rock-salt HfC (Fm-3m) | r2SCAN+rVV10 | bulk modulus 250 GPa [observed: bulk modulus = 241 GPa (298 K)]
LiGa2VN4 (Pmn2_1) | PBEsol | bulk modulus 139 GPa